When the etch step (*Ge)(*GeH)2Ge• + BCl3(g) → (*Ge)(*GeH)2GeCl + BCl2(g) (the dangling bond taking Cl from BCl3) on Ge(110), with one H on each top Ge atom (1.36 nm² cell) is calculated with HSE06-D3(BJ)//r²SCAN+rVV10 (remark: this method missed its lab check on barriers; semilocal DFT tends to lower or remove radicals' barriers), the activation barrier (from the adsorbed state) is 1.36 eV, the transition-state energy (relative to the separated reactants) is 0.93 eV and the overall barrier (largest rise from any state to a later one, desorption included) is 1.68 eV.
We ran HSE06-D3(BJ)//r²SCAN+rVV10 with a ωB97M-V cluster correction on the etch step (*N)2Si(OH)2 + H2O(g) → (*N)Si(OH)3 + *NH (H2O breaking the Si-N back bond, with a neighbouring group of the surface as the proton's relay; once the site has reacted with 1 H2O) on β-Si3N4(10-10) with a mixed termination of 4.5 NH2 nm⁻² and 4.5 NH nm⁻² (A_cell = 1.32 nm²) (remark: r2SCAN+rVV10 missed its lab check on barriers) and found that its activation barrier (from the adsorbed state) is 2.00 eV, its transition-state energy (relative to the separated reactants) is 1.39 eV and its reverse barrier is 1.64 eV.
When the reaction O-H* + Ta(NtBu)(NMe2)3 → O-Ta(NtBu)(NMe2)2* + HNMe2 (first ligand exchange) on α-cristobalite SiO2(101) with a single-silanol density of 4.9 nm⁻² (A_cell = 1.63 nm²) is calculated with RPBE//r²SCAN+rVV10 (remark: r2SCAN+rVV10 missed its lab check on barriers; a barrierless path may exist; a lower path may exist), the activation barrier (from the adsorbed state) is 0.23 eV, the transition-state energy (relative to the separated reactants) is 0.46 eV, the reverse barrier (from the adsorbed products) is 0.81 eV and the overall barrier (largest rise from any state to a later one, desorption included) is 0.46 eV.
When the reaction BH2* → BH* + H* (decomposition of an adsorbed fragment; the group's H moves to a surface Si atom that is three or more bonds from its site, and its B atom bonds to a surface Si atom that is two bonds from its site) at two neighbouring rebonded atoms at a step's foot (Si-BH2 and Si-H) on otherwise bare Si(001)-2×1 surface with rebonded SB-type steps (in-plane supercell area 4.73 nm²) is calculated with HSE06-D3(BJ)//r²SCAN+rVV10 (remark: r2SCAN+rVV10 missed its lab check on barriers; a bare dimer is flat rather than buckled in some state; a spin crossing wasn't calculated; its electronic state is in doubt; the steps were kept buckled, though a level form with spins is lower in some methods; the surface rearranged as it relaxed), the activation barrier is 2.02 eV and the reverse barrier is 2.69 eV.
We ran r²SCAN+rVV10 on the etch step SOCl2(g) → Cl (on 1 Hf) + SOCl (on 1 Hf and 1 O), with the surface's O-Hf formed, and Hf-O parted (SOCl2 breaking its S-Cl bond) on clean a-HfO2 (1.19 nm² slab cell) (remark: not checked against measurements; one patch of a glass that a learned potential made) and found that its activation barrier (from the adsorbed state) is 0.32 eV, its transition-state energy (relative to the separated reactants) is -1.08 eV and its reverse barrier is 1.80 eV.